{"formula": "tetragonal ordered CdS0.2Te0.8", "sg": "I-4, no. 82", "case": "[001], [110] shear strain component = +3.38%", "xc": "HSE06", "softest optical mode frequency at q = 0 (negative if unstable) [cm^-1]": 43.54}
{"formula": "rhombohedral AlScPAs", "sg": "R3m, no. 160", "case": "ε_biax = +1% in the (11-20) plane", "xc": "r2SCAN+D3(BJ)-ATM", "average volume per atom [Å^3/atom]": 24}
{"formula": "tetragonal magnesium wolframate (MgWO4)", "sg": "I4_1/a, no. 88", "xc": "LDA", "electron effective mass m* [m_e]": 1.45}
{"formula": "trigonal In2Au2Co", "sg": "P3m1, no. 156", "xc": "optPBE-vdW", "density of states within about 0.2 eV of the Fermi energy [states/eV per atom]": 0.799, "spin polarisation near the Fermi level [%]": -46.99, "largest atomic spin magnetic moment [μB]": 1.058}
{"formula": "Pd2Cl5F3", "sg": "Cm", "case": "-1.2% biaxial strain in the (001) plane", "xc": "CHGNet 0.3.0 (machine-learned potential)", "average volume per atom [Å^3/atom]": 21}
{"formula": "monoclinic ordered Ta5Mo0.5W0.5", "sg": "C2/m, no. 12", "case": "ε_biax = -1.5% in the (001) plane", "xc": "r²SCAN", "average volume per atom [Å^3/atom]": 17}
{"formula": "Pb2Cd2S3Te", "sg": "Cm", "xc": "LDA", "remark": "doubtful: it relaxed to a cell whose proportions differ from the given one's by over 8%", "average volume per atom [Å^3/atom]": 24}
{"formula": "LiN3", "sg": "R-3m", "xc": "PBEsol", "formation energy from the elements [eV atom⁻¹]": -0.2, "experiment": "LiN3 (C2/m): formation enthalpy = 2.6 kcal/mol (298 K)"}
{"formula": "ScInN2", "sg": "P4/nmm", "xc": "rSCAN", "calculated band gap [eV]": 0.9}
{"formula": "spinel nickel orthogermanate", "case": "ε_biax = -2% in the (001) plane", "xc": "PET-OMat-S (machine-learned potential)", "strain energy [meV per atom]": 7.199, "half-trace of the in-plane stress tensor (compression negative) [GPa]": -5.892}
{"formula": "trigonal Sn2PbSSe2", "sg": "P-3m1, no. 164", "xc": "optB88-vdW", "average volume per atom [Å^3/atom]": 28}
{"formula": "CuHg2AlTeS3", "sg": "P1", "xc": "MACE-MPA-0 (machine-learned potential)", "remark": "without LO-TO splitting", "highest optical phonon frequency at Γ [cm^-1]": 375}